First-principles data

low-density a-InGaZnO₄ (ρ = 5.53 g/cm³), O atom (bonded to 2 In and 2 Zn; 2.67 Å from the defect) at an O vacancy holding two H (charge +2; as one H on metal and a hydroxyl; the missing O was bonded to 2 In, 1 Ga and 1 Zn; nearest metals Ga at 1.7 Å, Zn at 2.0 Å, In at 2.6 Å, In at 2.9 Å and Ga at 3.1 Å) | r2SCAN (remark: such values missed their lab check; a learned potential made the glass) | quadrupole coupling C_Q of ¹⁷O -1.78 MHz | field-gradient asymmetry η 0.56